Computed values

Task: estimate the B2GP-PLYP-D3(BJ)//ωB97X-D3(BJ) result for the gas-phase dissociative ionization e⁻ + SiHMe(OEt) → SiMe(OEt) + H⁺ + 2 e⁻ (remark: not checked against measurements).
Answer: 0 K thermochemical limit for the reaction 15.84 eV

Task: estimate the transition-state theory on rev-vdW-DF2//r2SCAN+rVV10 result for the reaction SiCl2(g) + H* → SiHCl2* (insertion in a surface bond) at a surface Si atom on Si(001)-2x1:H (2.36 nm² surface cell) (remark: not checked against measurements).
Answer: lg(k/s⁻¹), adsorbed state → TS, at 800 °C 9.4 and lg(k/s⁻¹), adsorbed state → TS, at 1000 °C 9.8

Task: estimate the PBEsol result for Si-doped SrTiO3 perovskite (1 Si replacing Ti per 8 f.u.) (R-3 symmetry, cell clamped at its zero-stress size and shape, pseudocubic a ≤ b ≤ c, single domain, T = 0 K) (remark: the same calculation in r2SCAN+rVV10 missed its lab check; a very soft mode makes the permittivity uncertain along one axis; functionals disagree over twofold along one direction; omits the quantum motion that keeps real SrTiO3 non-polar).
Answer: smallest principal value of the zero-frequency dielectric tensor 590, intermediate principal component of the diagonalized static dielectric tensor 590 and largest principal static dielectric constant 840

Q: What does rev-vdW-DF2 give for Co(cyclo[CCHCHCHCH])(CO)2 adsorbed on Co(0001) (remark: some starts fell apart, so it may be short-lived)?
A: The shortest Co_ads–Co_surf distance is 2.35 angstrom, the closest C(ads)–Co(surf) contact is 1.84 angstrom, the max. Co-C bond length (adsorbate) is 1.90 angstrom, the longest intra-adsorbate C-C bond length is 1.48 angstrom, the intra-adsorbate Co–O bond length is 2.00 angstrom and the max. C-O bond length (adsorbate) is 1.25 angstrom.

Q: What does LAK on r2SCAN geometries give for an O atom (bonded to 3 In and 1 Ga; 3.02 Å from the defect) at an O vacancy (charge +2; the missing O was bonded to 1 In, 1 Ga and 1 Zn; nearest metals Zn at 2.0 Å, In at 2.3 Å, Ga at 2.5 Å, Zn at 3.1 Å and In at 3.3 Å) in a-InGaZnO4 obtained at a quenching rate of 270 K ps⁻¹ (remark: such values missed their lab check; a learned potential made the glass)?
A: The ¹⁷O quadrupolar coupling constant C_Q is 2.32 MHz.

Task: estimate the r2SCAN+rVV10 result for the reaction Si-H* + MoO2Cl2 → Si-(MoO2Cl2·H)* on 4H-SiC(0001) slab with every top-layer silicon atom terminated by one hydrogen atom (0.98 nm² supercell) (remark: on the hexagonally stacked one of this polytype's two terraces).
Answer: d_TS(H–Mo) of the bond formed in the reaction 1.89 angstrom, d_TS(O–Si) of the bond formed in the reaction 2.13 angstrom, d_TS(Si–H) of the bond cleaved in the reaction 1.70 angstrom, lower bound on the imaginary frequency along the reaction coordinate at the transition state 192 1/cm and ΔZPE‡ relative to the separated reactants -0.01 eV

Task: estimate the r2SCAN+rVV10 result for H2Se adsorbed on bare NiSi(010), in the setting Pnma, whose b is the shortest axis (coverage 0.89 per nm², intact) (remark: the thin slab distorts; the surface is metastable, as it has a lower form; at best metastable, as a reacted form is lower in r2SCAN+rVV10).
Answer: surface distortion energy 0.11 eV, adsorbate strain energy (distortion/interaction analysis) 0.01 eV, interaction energy of the deformed adsorbate and surface -0.98 eV, adsorption energy contribution from nonlocal vdW correlation -0.21 eV, change in zero-point energy upon adsorption 0.06 eV and largest harmonic wavenumber of the adsorbed species 2295 1/cm

Task: estimate the LC-ωPBE-D3(BJ)/SMD//B3LYP-D4 result for aqueous-phase Ti–O bond scission via O-attack of NH2OH on the TiO2 model cluster Ti(OH)3-OTi(OH)3 (3 extra explicit H2O, [etchant] = 1 M, direct route, no adduct) (remark: this method missed its lab check; rough, as its top isn't a saddle; a lower path may exist; the metal has fewer neighbors than in many solids, so may react far more easily than its film; the metal may hold too few waters; ωB97M-V's barriers on metals are below measured ones; forms with a further bridge, which can be much lower, were left out).
Answer: Gibbs free energy barrier at 25 °C (largest rise from the reactants or any preceding minimum, including off-path minima) 32.5 kJ/mol and log₁₀(k_TST/s⁻¹) per bond (25 °C, [etchant] = 1 M) 7.1

Task: estimate the ωB97M-V/SMD//B3LYP-D4 with no outer waters result for [Cu(C3H5NO2S)(H2O)3] (solvent: water) (square pyramidal, doublet, ligand bound by 1 amine N and 1 thiol S; ligand, in any protonation state: L-cysteinate).
Answer: Wiberg bond order of the Cu–N(amine) bond 0.26, Wiberg bond order from Cu to the ligand's thiol S 0.51, lowest Wiberg index between copper and an aqua ligand 0.06 and max. WBI(Cu–OH2) 0.15

Q: What does PBEsol give for the BCC Nb asymmetric tilt GB (Σ3, GB planes (77-2)/(1 1 10), tilt axis [1-10]) (remark: not checked against measurements)?
A: The work of separation (W_sep) is 4.22 J/m^2.

Q: What does PBE0-D3(BJ)/SMD//B3LYP-D4 with no outer waters give for the aqueous conversion of [Nb(C4H4O6)(OH)3(H2O)] (distorted octahedral, singlet, ligand bound by 1 alcohol O and 1 carboxyl O, protonated at alcohol O and carboxyl O) to [NbO(C4H5O6)(OH)2(H2O)] (octahedral, singlet, ligand bound by 1 alcohol O and 1 carboxyl O, protonated at alcohol O and carboxyl O ×2) (balanced by liquid water; ligand, in any protonation state: L-tartrate) (remark: not checked against measurements)?
A: The ΔG° at 25 °C is 18.3 kJ/mol.

Task: estimate the r2SCAN result for heavily boron-doped 3C-SiC (F-43m, doping concentration 1.8×10²¹ cm⁻³, 3.7% C-site substitution) (periodically repeated neutral dopants, lattice constants fixed at the undoped r2SCAN values, no SOC) (remark: not checked against measurements; its carriers are neither clearly free nor bound; the valence band edge is ill-defined).
Answer: doping-induced shift of the lowest level of the split valence band edge (minority spin) -0.298 eV, spectral weight of the lowest-energy component of the split valence band maximum in the minority-spin channel 44 %, energy of the second-lowest minority-spin VBM-derived level relative to the undoped VBM 0.500 eV and VBM spectral weight in the second lowest of its split levels (minority spin) 55 %

Q: What does r2SCAN with semicore states give for a Zn atom (bonded to 4 O at 1.92 to 2.02 Å) in amorphous oxide with a metal composition of In:Ga:Zn = 4:2:3 (melt-quench model no. 4, without defects) (remark: such values missed their lab check; a learned potential made the glass)?
A: The ⁶⁷Zn C_Q is 36.8 MHz.

Q: What does PBEsol give for wurtzite ZnO doped with 50% Mg on the cation sites ((0001) film, equibiaxial strain +3%, one SQS realization, cell contents Zn24Mg24O48) (remark: not checked against measurements)?
A: The electromechanical coupling coefficient k_t² is 42.8 %.

Task: estimate the r2SCAN+rVV10 result for HfCp(NMe2)3 adsorbed on bare Mo(110) (molecular adsorption, coverage 0.89 nm⁻²).
Answer: surface distortion energy 0.54 eV, adsorbate strain energy (distortion/interaction analysis) 2.02 eV, interaction energy of the deformed adsorbate and surface -5.82 eV and adsorption energy contribution from nonlocal vdW correlation -1.42 eV

Task: estimate the ωB97M-V//ωB97X-D3(BJ) result for the gas-phase reaction Hf(CH3)2Cp2 + SiH3OH → Hf(OSiH3)(CH3)2Cp + CpH (second reactant: a molecular model of a lone silanol, in its smallest model; surface modeled: silica) (remark: not checked against measurements; part of the path wasn't followed, so the barrier may be higher).
Answer: enthalpy barrier at 298 K with respect to the free reactants on the singlet potential energy surface 68.1 kJ/mol

Q: What does PBE0-D3(BJ)//ωB97X-D3(BJ) give for the gas-phase EI fragmentation TaF3(NH2) + e⁻ → [TaF2(NH2)]⁺ + F + 2e⁻ (remark: not checked against measurements)?
A: The 0 K thermochemical limit for the reaction is 12.80 eV.

Task: estimate the a collision-limit estimate on r2SCAN-D4//PBE0-D3(BJ) result for the gas-phase reaction SnHBr3 → SnBr3 + H (remark: not checked against measurements).
Answer: log10 of the upper limit to the high-pressure-limit rate constant (s⁻¹) at 200 °C -12.3, log10 of the upper limit to the high-pressure-limit rate constant (s⁻¹) at 300 °C -7.2 and log10 of the upper limit to the high-pressure-limit rate constant (s⁻¹) at 400 °C -3.7

Task: estimate the r2SCAN+rVV10 result for the reaction O-[C3H9Si]* + HfCl4 → O-HfCl3* + [C3H9Si]Cl at a full inhibitor layer of (dimethylamino)trimethylsilane (bound by SiMe3(NMe2) + H* → SiC3H9* + C2H7N; 2.7 per nm²), less one molecule per cell, on a-MoO3 surface (4.1 OH nm⁻²) representing the native oxide of molybdenum (1.46 nm² supercell) (remark: one patch of a glass that a learned potential made).
Answer: transition-state Bader charge of the reacting O atom -1.20 e, transition-state Bader charge of the reacting Si atom 2.87 e, transition-state Bader charge of the reacting Hf atom 2.49 e and transition-state Bader charge of the reacting Cl atom -0.69 e

Task: estimate the one-shot HSE06 on r2SCAN+rVV10 orbitals and geometries result for a free-standing (01-11) film of 8 cation layers cut from hexagonal (P-3m1) La2O3 (orientation given in the axes of a 3.9 × 3.9 × 6.1 Å cell, both faces clean) (remark: not checked against measurements; the k-mesh can miss a band edge).
Answer: ionisation energy I (mean of top and bottom faces) 5.77 eV, χ (mean of both faces) 1.01 eV and theoretical band gap (counting any surface states) 4.76 eV

Q: What does PBE0-D3(BJ) on r2SCAN+rVV10 geometries give for the reaction Si-O + HBr → Si-Br + H-O of one molecule with one Si-O bond in amorphous Si2N2O (at one 1.62 Å bond picked for a low transition state, with the attacked Si bonded to 2 O and 2 N, and the leaving O to 2 Si at an angle of 120° to the bond) (remark: barely checked against measurements; a learned potential made the glass; probably about 0.2 eV too low, to judge by coupled cluster on molecules; the attacked bond doesn't fully break; a higher saddle may lie on the way)?
A: The saddle-point energy (isolated molecule + pristine glass taken as zero) is 0.60 eV and the activation barrier ΔE‡ referenced to the molecule's most stable precursor state at the bond is 0.37 eV.

Task: estimate the RPBE + defect scattering theory result for off-center Cl on Al's site in Al4Ca in I4/mmm (the 4e Al site) (remark: not checked against measurements; a host atom left its site as it relaxed).
Answer: orientationally averaged specific residual resistivity (dilute limit) 27.8 μΩ cm per at.%

Q: What does rev-vdW-DF2 give for Au_5 on bare wz-ZnO(10-10) (no reaction with the surface) (remark: the same calculation in r2SCAN+rVV10 missed its lab check; a larger cell may hold a lower, longer shape)?
A: The energy of the heaped or upright form less the flat-lying form is 0.03 eV.

Task: estimate the PBEsol ΔSCF on HSE06 geometries result for an added F atom (bonded to 1 Zn at 2.07 Å and 1 In at 2.15 Å with an angle of 86°; 4.2 Å into the amorphous In3GaZn2O8 from the interface) at an O vacancy with added 2 F (charge 0; 6.6 Å into the amorphous In3GaZn2O8 from the interface) in a stack of amorphous In3GaZn2O8 with an amorphous Al2O3 overlayer (remark: atoms' shifts narrowly missed their lab check; one small model of the interface; includes a wider rearrangement of the stack).
Answer: F 1s photoelectron binding energy E_b (from the a-In3GaZn2O8 valence-band top, scale anchored to one experimental line) 682.52 eV

Task: estimate the r2SCAN result for a defect of charge +2 consisting of holes self-trapped as a peroxide in an amorphous oxide of indium, gallium and zinc in the atomic ratio 1:1:2 (on atoms within a few Å of an O site at the top of the valence band, originally bonded to Zn at 1.95 Å, Zn at 2.02 Å, In at 2.12 Å, In at 2.35 Å, Fermi level at the conduction band minimum, against the perfect film) (remark: a learned potential made the glass; not checked against measurements, and a related check on crystals missed; one site in one model; the holes would rather be in the valence band).
Answer: formation energy of the defect in the +2 charge state 3.43 eV

Q: What does r2SCAN+rVV10 give for Au_1 on Ru(0001) (remark: the program warned about an electronic state)?
A: The minimum adatom–Ru distance in the ground-state adsorption geometry is 2.68 angstrom, the z_ad − z_top(clean) at the lowest-energy site is 2.17 angstrom, the q_Bader at the most stable adsorption site is -0.27 e, the magnitude of the adatom's Hirshfeld magnetic moment (spin only) at the lowest-energy site is 0.00 μ_B and the E(hcp) − E(fcc) is -0.019 eV.

Task: estimate the ωB97X-D3(BJ) result for BCl3 + AlH3 → BHCl2 + AlH2Cl (gas-phase ligand exchange).
Answer: B–Cl bond distance (reacting bond, first reactant) 1.74 angstrom, Mayer's bond order for the reacting boron-chlorine bond in the first-listed reactant 1.33, Hirshfeld partial charge on the B atom of the first reactant 0.16 e, reacting Al-H bond distance in reactant 2 1.59 angstrom, MBO(Al–H) for the reacting bond in the second reactant 0.95 and q(Al) (Hirshfeld, second reactant) 0.49 e

Q: What does r2SCAN+rVV10 give for one Cd atom on a free-standing pristine PtSe2 monolayer with the octahedral 1T structure (relaxed adsorption geometry) (remark: this method missed its lab check)?
A: The normal distance to the central plane of the 2D layer is 3.28 angstrom.

Q: What does rev-vdW-DF2 give for the reaction SiHBr3* → SiHBr2* + Br* on Si-terminated tetragonal MoSi2(112) (remark: this method missed its lab check)?
A: The activation energy (E_a) relative to the adsorbed reactant state is 0.37 eV and the energy of the activated complex relative to the reactant in the gas phase is -0.14 eV.

Q: What does CCSD(T)//ωB97X-D3(BJ) give for gas-phase negative ion formation via e⁻ + AlCl(OH) → Al(OH) + Cl⁻ (remark: not checked against measurements)?
A: The 0 K thermochemical limit for the reaction is -0.58 eV.

Task: estimate the r2SCAN+rVV10 result for a short-circuited NiAl/KNbO3/NiAl (001) heterostructure with Ni-terminated NiAl and with KNbO3 in the tetragonal P4mm phase (17 cation planes thick, ending in NbO2, CsCl-type NiAl strained to fit the film, abrupt single-domain model, at the interface that the polarization points away from) (remark: not checked against measurements).
Answer: density of atomic contacts across the interface between film-side O and electrode-side Ni 12.7 per nm², minimum d(O–Ni) across the interface (film O, electrode Ni) 1.92 angstrom, average O(film)–Ni(electrode) contact distance 1.92 angstrom, density of atomic contacts across the interface between film-side Nb and electrode-side Ni 25.4 per nm², minimum d(Nb–Ni) across the interface (film Nb, electrode Ni) 2.82 angstrom and average Nb(film)–Ni(electrode) contact distance 2.82 angstrom

Q: What does r2SCAN with semicore states give for an O atom (bonded to 1 In, 1 Ga and 2 Zn at 1.97 to 2.17 Å) in amorphous In-Ga-Zn oxide (In:Ga:Zn = 3:1:2) (defect-free, quenched sample 2) (remark: such values missed their lab check; a learned potential made the glass)?
A: The ¹⁷O quadrupolar coupling constant C_Q is -2.96 MHz.